Simulation summary

DFT-PBEsol gives a Si dopant on a P site (Si_P) (next to 3 Al and 1 Ga) in InGaAl2P4 (space group R3m, no. 160) (1-in-16 replacement) (remark: doubtful: the moment doesn't fit the electron count, so bands are partly filled on this k-mesh) a computed maximum gap around the Fermi energy of 1.001 eV and a computed E_LUMO − E_HOMO of 0.000 eV.
r2SCAN0 gives a Co dopant on an Au site (Co_Au) in Ba3Au2Zn2As4 (space group P-3m1, no. 164) (1-in-6 replacement) (remark: doubtful) a computed maximum gap around the Fermi energy of 0.369 eV and a computed E_LUMO − E_HOMO of 0.369 eV.
PBEsol+SOC gives K2NaFeF6 (space group Fm-3m, no. 225) a computed maximum gap around the Fermi energy of 1.397 eV and a computed E_LUMO − E_HOMO of 1.397 eV.
DFT-HSE06 predicts that a neutral Sn monovacancy (V_Sn) in SnSi2N4 (space group Cc, no. 9) (cell size N_atoms = 28) (remark: doubtful) has a computed maximum gap around the Fermi energy of 1.661 eV.